DFT results

- F-terminated α-Al<sub>2</sub>O<sub>3</sub>(0001) (10.2 F/nm²), ligand transfer F* + SiCl4 → Cl* + SiFCl3, which hands Cl to a top Al atom (originally bonded to 2 O and 2 F; already with 1 Cl in place of as many F), periodic surface cell, 1.37 nm² in area: r²SCAN+rVV10 (remark: the starting surface has a lower form) Cl-Al distance at the transition state (a bond that the reaction forms) 2.34 Å, Si-F distance at the transition state (a bond that the reaction forms) 1.92 Å, Si-Cl distance at the transition state (a bond that the reaction breaks) 2.63 Å, lower bound on the transition state's imaginary frequency 129 cm-1